Computed values

* Ge-centred dangling bond with Si₂Ge back-bonds near the SiO2/Si0.5Ge0.5(001) interface with Si0.5Ge0.5 at its own relaxed lattice constant, 0.9 Å into the Si0.5Ge0.5 from interface 1, total charge 0, reaction: Ge• + H2S → Ge-SH + H: HISS (remark: one path at one site in one model; the released atom ends up bonded, not free; not checked against measurements) energy of the initial state relative to the neutral dangling bond alone and H2S in the gas 0.46 eV, energy of the final state relative to the neutral dangling bond alone and H2S in the gas 0.85 eV
* one Ne atom on free-standing monolayer h-BN with a 13-atom hole (the three rings about one B) whose 9 rim atoms each carry one H: HSE06-D3(BJ) on r2SCAN+rVV10 geometries (remark: r2SCAN+rVV10 missed its lab check on the few such cases measured) adsorption energy (in its physisorption well, negative if bound) -0.051 eV
* rutile TiO2 (#136), O monovacancy (VO), charge 0, spin 1, about C1 symmetry, nucleus: Ti with 6 O at 1.98 to 2.05 Å, 7.52 Å from the atom with the most spin: r2SCAN on HSE06 geometries (remark: hardly checked against measurements for such a metal; the orbital term is left out, and may be large; in a test radical the isotropic part was over 25% off the all-electron value) axial ⁴⁷Ti hyperfine coupling b (A∥ = a + 2b) 4.22 MHz
* dried amorphous SiO2, with strained, exposed Si and 1.4 free OH per nm², reaction O-H* + WF6 → O-WF5* + HF (first ligand exchange), A_cell = 1.45 nm²: HSE06-D3(BJ)//r2SCAN+rVV10 (remark: not checked against measurements; may bind too strongly, as part of the slab is held; one patch of a glass that a learned potential made) adsorption energy before reaction (negative if bound) -0.57 eV
* Ni2Si (Pnma), Ge on Si's site: r²SCAN Bader charge of Ge 0.17 e, magnetic moment of Ge 0 μB, relaxation volume 2.7 Å³, shortest Ge-Ni distance 2.33 Å
* amorphous InGaZnO_x (In/Ga/Zn molar ratio 5/1/6), Zn atom (bonded to 4 O; 3.30 Å from the defect) at interstitial H (charge -1; as H on metal; nearest metals Zn at 1.6 Å, In at 2.6 Å, Zn at 2.7 Å, Ga at 3.1 Å and Zn at 3.1 Å): r²SCAN (remark: not checked against measurements; a learned potential made the glass; usually not the lowest form at this charge; includes a lasting rearrangement of the glass; without the cell's charged background, about 0.2 eV higher per unit of positive charge; with the core hole its sign may differ) initial-state Zn 1s binding-energy shift (relative to its element's mean in the defect-free film) -0.28 eV, initial-state Zn 1s binding-energy shift (relative to the same atom without the defect) 0.21 eV
* the reaction TaCp(NH)(CO)* → TaCp(NH)* + CO* on N-terminated ε-TaN(10-11): harmonic transition-state theory on optB88-vdW//rev-vdW-DF2 (remark: the same calculation in rev-vdW-DF2 missed its lab check on barriers) log10 of the forward rate constant in s⁻¹ (200 °C) 2.3, log10 of the forward rate constant in s⁻¹ (300 °C) 4.3, log10 of the forward rate constant in s⁻¹ (400 °C) 5.7, log10 of the backward rate constant in s⁻¹ (300 °C, per site at unit coverages) 7.8
* HfSSe (S-Hf-Se from the bottom) on HfSe2 bilayer in AbC BcA stacking, stacking written from the bottom layer up, anion sites capitalized, lattice mismatch fully accommodated by strain: rev-vdW-DF2 (remark: not checked against measurements) valence band maximum relative to the vacuum above -5.635 eV, conduction band minimum relative to the vacuum above -5.346 eV
* a-InGaO (In:Ga = 1:1), O atom (bonded to 2 In and 2 Ga at 1.84 to 2.57 Å), non-defective cell, melt-quench realization 8: HSE06 on r2SCAN geometries (remark: such values missed their lab check; a learned potential made the glass) quadrupole coupling C_Q of ¹⁷O 3.87 MHz
* HfZrO4 (Pc), Y on Zr's site, net spin 2 μB at charge +1 and 1 μB at charge 0: HSE06 + one-dimensional multiphonon theory (remark: the same atoms are lower as another defect; the host also self-traps holes; such values missed their lab check badly, and real capture can be far faster) direct multiphonon capture cross-section at 300 K (hole capture at charge 0) 2e-15 cm², direct multiphonon capture cross-section at 150 K (hole capture at charge 0) 1e-15 cm², direct multiphonon capture cross-section at 450 K (hole capture at charge 0) 2.9e-15 cm², direct multiphonon capture coefficient at 300 K (hole capture at charge 0) 1.5e-08 cm³/s, activation energy of the capture cross-section near 300 K (hole capture at charge 0) 0.03 eV
* aminated monoclinic HfO2(001) slab with 3.8 NH2 and 3.8 OH per nm², both in bridge sites, O atom (bonded to Mo; accepting an H bond from N; one of 2 alike) of intact adsorbed MoO2Cl2, at a coverage of 0.95/nm²: r2SCAN+rVV10 (remark: the surface is metastable, as it has a lower form) bond length O-Mo 1.71 Å, hydrogen-bond length from H to its acceptor (accepted from N) 2.18 Å, height above the adsorbate-free surface's top heavy atom 1.2 Å
* otherwise hydrogen-covered germanium (110) face, band of the bend of GeH bonded to three Ge (4 modes per cell) beside the reacting site before the step Si2H6(g) → Si2H5* + H* (at two bonded surface atoms (bare Ge and bare Ge)), 1.4 nm² per periodic cell: rev-vdW-DF2 (remark: not checked against measurements) infrared intensity (per cell, field normal to the surface) 2.6 km/mol
* Al(CH3)3* → Al(CH3)2* + CH3* on I-precovered, Al-terminated Al3Ta(110) (5.7 I/nm²), slab cell with a surface area of 1.4 nm²: optB88-vdW//rev-vdW-DF2 (remark: the same calculation in rev-vdW-DF2 missed its lab check on clean surfaces' barriers; any barrier to entering the layer is left out; only an estimate, as no saddle converged) energy of the transition state relative to the gas-phase reactant -0.41 eV
* RuSi (#221), Zn diffusion by exchange with a vacancy, Ru-site species + V_Ru pair, chemical-potential range cut off by elemental precipitation or spontaneous vacancies, stability against other compounds not imposed: PBEsol on r2SCAN geometries (remark: the same calculation in r2SCAN missed its lab check; an upper bound; diffusion in real samples may be far faster) activation energy of diffusion with equilibrium vacancies (Ru-rich) 5.07 eV, activation energy of diffusion with equilibrium vacancies (Si-rich) 4.15 eV
* first transition state in aqueous cleavage of the Si-Ge bond of SiH(OH)2-GeH3 (cluster model of SiGe) by HF2⁻ with NH4⁺, 3 further explicit waters, etchant at 1 mol/L, its parts already together, associative path; at this point: Si-F forms: ωB97M-V/SMD//B3LYP-D4 Si-Ge Wiberg bond order (bond to the leaving group) 0.91, intrinsic atomic orbital charge on the central Si 1.28 e, intrinsic atomic orbital charge on the leaving Ge 0.15 e, Si-F Wiberg bond order (forming bond) 0.21
* amorphous InGaZnO_x (In/Ga/Zn molar ratio 2/1/1), In atom (neighbours O at 2.08, 2.14, 2.23, 2.26 and 2.27 Å; nearest metal In at 3.06 Å; 2.57 Å from the defect) at an O vacancy with one H 2.3 Å away (charge 0; as H on metal; the missing O was bonded to 4 In; the metals nearest to the vacant site are In at 1.9 Å, In at 2.3 Å, In at 2.6 Å, In at 2.8 Å and In at 3.5 Å): HSE06 on r2SCAN geometries (remark: not checked against measurements; a learned potential made the glass; this method's Ga and In couplings were 30 to 70% too small in two measured radicals; the isotropic part lacks core polarization; this form is never the stable one in HSE06) isotropic ¹¹⁵In hyperfine coupling 231 MHz, principal ¹¹⁵In hyperfine value (smallest in size) 221 MHz, principal ¹¹⁵In hyperfine value (middle in size) 222 MHz, principal ¹¹⁵In hyperfine value (largest in size) 251 MHz
* hydroxylated (0001) surface of wurtzite ZnO with 5.6 bridging OH groups per nm², In atom (in C4H10In; bonded to 2 C, and to 2 O of the surface) of the adsorbed product of the step O-H* + InEt3 → O-InEt2* + C2H6, at a coverage of 0.92/nm²: r2SCAN ΔSCF on r2SCAN+rVV10 geometries (remark: not checked against measurements; the slab has an unscreened polarization field; the product may have lower forms) core-level In 3d5/2 binding-energy shift (relative to In bonded to 3 C in gaseous InEt3) -2.83 eV, initial-state part of the In 3d5/2 shift (relative to In bonded to 3 C in gaseous InEt3) -1.75 eV, final-state (screening) part of the In 3d5/2 shift (relative to In bonded to 3 C in gaseous InEt3) -1.08 eV
* nitrogen substituting for oxygen near the interface of amorphous HfO2 on amorphous InGa3Zn2O8, distance from interface 1 into the amorphous InGa3Zn2O8: 2.3 Å: TASK (remark: one site in one model; shallow levels aren't counted; includes a wider rearrangement of the stack; a more oxidized form may be more stable; its depth differs with its charge) stable charge with the Fermi level at the VBM of amorphous InGa3Zn2O8 5 e, stable charge with the Fermi level at the CBM of amorphous InGa3Zn2O8 -1 e
* interstitial O in amorphous In-Ga-Zn-O with an In:Ga:Zn atomic ratio of 1:2:1, at a site where it rests at charge 0 as a peroxide ion, with O bonded to Ga at 1.93 Å, Zn at 1.99 Å, and O bonded to Ga at 1.84 Å, Fermi level at the conduction band minimum, against ½O2: DD-PBE0 (remark: a learned potential made the glass; not checked against measurements, and a related check on crystals missed; a single hole may be bound too weakly; one site in one model) formation energy (charge -1) -0.45 eV
* amorphous In-Zn oxide (In:Zn = 1:5), Zn atom (bonded to 4 O; 3.27 Å from the defect) at an O vacancy (charge 0; the missing O was bonded to 4 Zn; nearest metals Zn at 1.7 Å, Zn at 1.8 Å, Zn at 1.9 Å, Zn at 2.1 Å and Zn at 3.2 Å): HSE06 on r2SCAN geometries (remark: such values missed their lab check; a learned potential made the glass; it may ionize in a larger cell) quadrupole coupling C_Q of ⁶⁷Zn 30.0 MHz
* bixbyite In2O3, substitutional Mn on the In site (MnIn), at the In site with 6 O neighbors (average distance 2.19 Å), spin moment 3 μB in the +1 charge state and 4 μB in the 0 charge state, with the +1 charge state in a metastable structure: HISS mass-weighted displacement ΔQ between the charge states (+1/0) 2.66 amu^½ Å, largest displacement of an atom between the charge states (+1/0) 0.32 Å
* Si0.5Ge0.5(100) with Si–OH and Ge–H on every dimer, alternating sides along the dimer row, surface Ge atom (bonded to H and 2 Ge, and to C of the adsorbate; 1.4 Å below the adsorbate-free surface's top heavy atom) beside reacted CO (inserted into a surface Ge-Si bond), at a coverage of 0.82/nm²: r2SCAN ΔSCF on r2SCAN+rVV10 geometries (remark: one random arrangement of the alloy; a 3p hole stands in for the 3d one; other products may be lower) core-level Ge 3d5/2 binding energy (from the vacuum level of the adsorbate-free surface, calibrated to one measured line) 33.62 eV, core-level Ge 3d5/2 binding-energy shift (relative to the substrate's own line) 0.30 eV, initial-state part of the Ge 3d5/2 shift (relative to the substrate's own line) 0.04 eV, final-state (screening) part of the Ge 3d5/2 shift (relative to the substrate's own line) 0.26 eV
* yttrium and tantalum co-doped Hf0.5Zr0.5O2, monoclinic P21/c polymorph, 6.25% and 6.25% of cation sites respectively, ε_xx = ε_yy = +2% referred to the polar phase's (001) plane, this phase's own lowest-energy orientation, one SQS realization, Hf14Zr14Y2Ta2O64: DFT-LDA (remark: not checked against measurements) energy relative to the polar Pca21 film -70.1 meV per formula unit
* ZnO (P63mc) with V on 1.39% of the Zn sites (5.9×10²⁰ cm⁻³), periodic array of neutral dopants, at the undoped r2SCAN lattice, no spin-orbit coupling: LAK on r2SCAN geometries (remark: not checked against measurements) mean energy of the majority-spin V d level in the conduction band (above the valence band edge) 3.70 eV, bottom of the majority-spin V d level in the conduction band (above the valence band edge) 3.59 eV, top of the majority-spin V d level in the conduction band (above the valence band edge) 4.05 eV, filling of the majority-spin V d level in the conduction band 0.0 %, share on V of the majority-spin V d level in the conduction band 66 %